Calculated properties

## strontium cobalt antimonide (SrCo2Sb2) (space group I4/mmm)
PBEsol results
formation energy from the elements: -0.4 eV/atom

## C49 TiSi2 (space group Cmcm), Mo substituting for Ti, 10% Mo
PBEsol results
mean density of states in a window of roughly ±0.4 eV centred on EF: 0.350 states/eV per atom

## Ga2SbS4 (space group I4/m), substitutional As impurity at the Sb site, sublattice concentration 1/4
r²SCAN results
remark: doubtful: the average over energy may be far from the value at the Fermi level itself, and can even change the other way
mean density of states in a window of roughly ±0.4 eV centred on EF: 0.379 states/eV per atom

## Ta-Pd compound TaPd2 (space group Immm)
r²SCAN-L results
remark: doubtful: it includes the strain energy of another functional's geometry
formation energy from the elements: -0.4 eV/atom

## Ba-Mg-Au compound BaMg2Au2 (space group I4/mmm)
r²SCAN results
unit-cell edge length a: 4.469 Å
unit-cell parameter c: 12.66 Å

## Ba-Sr-Ca compound Ba3Sr2Ca (space group Cmmm), (100) face, t_film = 13.3 Å
r²SCAN results
surface formation energy: 0.4 J/m^2

## Ru-In-Pb compound RuInPb (space group Imma)
PET-OMAD-S (machine-learned potential) results
average volume per atom: 22 Å3/atom

## kesterite-type SnZnCu2Se4, substitutional Zr impurity at the Sn site, sublattice concentration 1/5
HISS results
calculated widest gap in the density of states around EF: 1.468 eV
calculated occupied-unoccupied gap: 1.468 eV
lab value: undoped SnZnCu2Se4 (kesterite, I-4): band gap = 0.96 eV (direct, at zone centre, optical absorption)